Calculated properties

Mg3GeO4 [Cm], at 6 GPa by HSE06@PBE → calculated band gap 3.2 eV
HfNbSiGe [Pmm2] by DFT-PBEsol → calculated band gap 0.0 eV